crystal, case, theory, remark, lower limit of log10 of the uptake rate on oxidised TiN over that on SiOCH (150 °C), upper limit of log10 of the uptake rate on oxidised TiN over that on SiOCH (150 °C)
"TiN(111), with a full layer of O in the places of the next N, and H on one O in three versus methylated amorphous SiO2 (a model of SiOCH), with 2.8 Si-CH3 and 1.4 OH per nm²", "initial uptake of bis(ethylcyclopentadienyl)ruthenium after the inhibitor butylphosphonic acid (100 Pa; a layer with a one-molecule gap in each cell wherever it stays, which leaves SiOCH with none), under 10 Pa of precursor", transition-state theory on optB88-vdW//r²SCAN+rVV10 (no better than guessing on published processes), "r2SCAN+rVV10 missed its lab check on sticking probabilities; first steps on ideal surfaces, not a film's selectivity; one patch of a glass that a learned potential made; the limits are for a further step that takes 1 s or no time; the slab may have a lower form; this approach missed its lab check on selectivity; uptake on SiOCH may be too high; uptake on oxidised TiN is rough", 2.2, 18.1